Q: What does DFT (r2SCAN) give for an O atom (bonded to 1 In, 1 Ga and 2 Zn; 2.77 Å from the defect) at an O vacancy holding one H (charge +1; as H on metal; the missing O was bonded to 1 In, 1 Ga and 2 Zn; nearest metals Ga at 1.9 Å, Zn at 2.3 Å, Zn at 2.4 Å, In at 2.5 Å and Zn at 3.2 Å) in am-InGaZnO$_{4}$ (remark: such values missed their lab check; a learned potential made the glass)?
A: The quadrupole coupling C_Q of ¹⁷O is 1.62 MHz and the field-gradient asymmetry η is 0.67.